Computed values

Crystal; Symmetry; System; Method; Remark; Result
diamond (carbon); -; As-C pair (As_C–C_i), charge -1, Cs symmetry, local vibrational mode: the highest of 5 found about its light atoms, mainly a stretch of C-C; PBEsol at r²SCAN's lattice; the defect has a further local mode, which wasn't calculated; harmonic frequency 1825 cm-1
Pt2Al3; P-3m1; N at a vacancy of Pt near Pt on Al's site, replacing one 1a Al atom; DFT-r2SCAN; not checked against measurements; formation energy relative to the N_i–V_Al pair, vacancy on the 1an Al site -0.26 eV